Calculated properties

- Ca3SSe2 (space group P-3m1): MACE-MPA-0+D3(BJ) (machine-learned potential) arithmetic mean of the Voigt and Reuss shear moduli 37.21 GPa, modulus of elasticity (Hill average) 91.45 GPa, single-crystal elastic constant C11 103.8 GPa, single-crystal elastic constant C12 29.86 GPa, single-crystal elastic constant C13 36.30 GPa, single-crystal elastic constant C33 93.40 GPa
- ordered ZnS₀.₅Te₀.₅ (space group No. 5): PBEsol (remark: doubtful) average high-frequency dielectric constant 7.790, long-wavelength refractive index n_∞ averaged over polarisation directions 2.791